Calculated properties

One Kr atom in amorphous GeSe2 was studied in PBE0-D3(BJ) on r2SCAN+rVV10 geometries (remark: not checked against measurements; a learned potential made the glass; in some cells counted from a lower form of the glass), where its solution energy at the lowest site (from the free gas, negative if bound, median over 5 cells) equals -0.22 eV.